{"formula": "cubic AlAs", "sg": "#216", "case": "recoil event initiated on the aluminum sublattice, 144-atom simulation box at 0 K, individual trajectory at recoil energy 17.2 eV, 4 bonded As neighbours, impulse along [1 1 0.17] at 28° to the direction towards one of them, Al atom 4.0 Å forward along the recoil axis and 0.5 Å off it", "xc": "r2SCAN molecular dynamics", "potential energy over the perfect crystal's (at 404.48 fs) [eV]": 9.87}
{"formula": "Sb2Te3", "case": "recoil event initiated on the antimony sublattice, tetradymite, 6 Te neighbours, 140 atoms, 0 K, r2SCAN+rVV10 lattice, kick direction [-1 0.13 0.87 0.07], 18° off the nearest bond, impact parameter 0.9 Å at the Te atom 2.8 Å downstream, one simulation after a 32.6 eV kick", "xc": "PBEsol on r2SCAN geometries", "remark": "not checked against measurements", "potential energy over the perfect crystal's (at the trajectory's highest frame) [eV]": 17.13}